Computed values

compound  space group  case  method  lowest optical phonon at the zone centre (negative if imaginary) [cm⁻¹]
rhombohedral graphite (C)  R-3m  +2% uniaxial strain along [11-20]  r2SCAN+rVV10  880.9
Al1 Hg2  P2$_{1}$/m  lattice fixed to that of Ag$_{2}$Al  r2SCAN  34.74